Simulation summary

At the r2SCAN meta-GGA level, an added fluorine atom in amorphous Ta75Si25 (averaged over cells, highest saddle of the easiest percolating path) (remark: a learned potential made the glass) shows a distance from F to the nearest host atom of 2.11 Å and a coordination number of F of 3.7.